Calculated properties

Crystal, Space group, Case, Functional, Remark, Result
peroxide-type STH defect (q = +2) in a-InGaZnO (In/Ga/Zn = 3/2/1), -, "residing within a few Å of oxygen at the upper edge of the valence band, initially bound to indium at 2.01, 2.04 and 2.11 Å, EF at the bottom of the conduction band, relative to the film without defects", HISS, "a learned potential made the glass; not checked against measurements, and a related check on crystals missed; one site in one model", "defect formation energy, q = +2 3.71 eV"
gas-phase dissociation BMe(OiPr) → BMe + OiPr, -, -, ωB97M-V//ωB97X-D3(BJ), not checked against measurements, bond dissociation energy at 0 K 4.63 eV
α-alumina, "R-3c, rhombohedral", "Rh substituting for Al (Rh_Al), most stable geometry for each charge state", HSE06, the supercell may bias an open shell's anisotropy; not checked against measurements, "change in formation energy per unit tensile biaxial strain in the (001) plane for charge state +1 with the Fermi level at the valence band maximum -52 meV/%; slope of defect formation energy vs. tensile strain, uniaxial stress along [100], charge +1, Fermi level at the valence band edge -18 meV/%"
Pbcn HfO₂ (110) slab in vacuum (4 cation layers), -, "indexed with a = 4.9 Å, b = 5.7 Å, c = 5.2 Å, no adsorbates", HSE06 on r²SCAN+rVV10 geometries, not checked against measurements; the k-mesh can miss a band edge, ionisation energy (mean of both faces) 7.50 eV; electron affinity averaged over both surfaces 1.64 eV; computed bandgap (counting any surface states) 5.9 eV